Simulation summary

formula	space group	case	functional	remark	result
BaSrGe3	C2/c	Sn substituting for Ge (site 2 of 3), 1 of 18 replaced	HSE06 hybrid DFT	-	substitutional energy 0.0 eV
MgScAu2	P63/mmc	-	DFT (PBEsol)	-	volume per atom 19 A^3/atom
In3GaTe4	-	2D sheet	HSE06 hybrid DFT	-	ionization energy 5.8 eV
Ba2OHI	-	(100) film, about 12 Å thick (on the ordered crystal's own axes), with Ca for the outermost Ba	WC	-	CBM depth below vacuum 1.4 eV
Sr2Ag2Zn	C2/m	-	MACE-MPA-0 (machine-learned potential)	-	volume per atom 28 A^3/atom
hexagonal YGaO3	P63cm	Se substituting for O (site 3 of 4), 1 of 18 replaced	SevenNet-l3i5 (machine-learned potential)	-	substitutional energy 4.0 eV
La2Rh3ZnGe4	P-4m2	neutral Ge vacancy (site 3 of 3), 30-atom cell	DFT (PBEsol)	-	mean density of states in a window of roughly ±0.4 eV centred on E_F 0.612 states/eV per atom
RbGdO2	R-3m	-	HISS	-	magnetization M 1.8 μ_B/atom
Cu3SbSe4	I-42m	P substituting for Sb, 1 of 4 replaced	r²SCAN+SOC	-	mean density of states in a window of roughly ±0.4 eV centred on E_F 0.281 states/eV per atom
Cu2AlTeSe2	Cm	Cl substituting for Te, 1 of 6 replaced	r2SCAN meta-GGA	-	a-axis length 6.907 Å; unit-cell edge length b 11.95 Å; lattice constant c 6.683 Å; avg. dopant–NN distance (4 neighbors) 2.858 Å; ΔV_atom/V_atom 0.120 %
Ba3Ti2SnO9	Cmm2	neutral O vacancy (next to 2 Ti), 30-atom cell, chemical potentials of the pure elements	r2SCAN meta-GGA	-	formation energy 6.2 eV
TiMnPtAl	F-43m	-	MACE-MPA-0 (machine-learned potential)	-	volume per atom 14 A^3/atom
Ti5V3O16	P1	-	MACE-MPA-0 (machine-learned potential)	-	polycrystalline shear modulus in the Voigt-Reuss-Hill approximation 69.25 GPa; Young's modulus (Voigt–Reuss–Hill average) 183.5 GPa; maximum zone-centre phonon frequency ω_max of the modelled cell 772.7 cm⁻¹; ΔH_mix relative to TiO2 (Pbca) and VO2 (Pbca) 3.020 meV/atom; Poisson's ratio (Hill) 0.325; polycrystalline longitudinal sound velocity 8.101 km s⁻¹
NbRh2Al	-	(110) film, about 8 Å thick, with Sn for the outermost Al	optB88-vdW	-	workfunction 4.6 eV
Mg3Y2	P4/mmm	neutral Mg vacancy (site 4 of 4), supercell of 40 atoms	HSE06 hybrid DFT	-	mean density of states in a window of roughly ±0.4 eV centred on E_F 0.695 states/eV per atom
YbNi2Ge2	I4/mmm	(100) surface, 4.0 Å film	HSE06 hybrid DFT	doubtful: it includes the strain energy of another functional's geometry	surface energy γ 1.2 J m⁻²